Simulation summary

LDA gives Ba1 Ca1 O6 Ti2 (space group Pm) a V/N of 11.8 Å3/atom.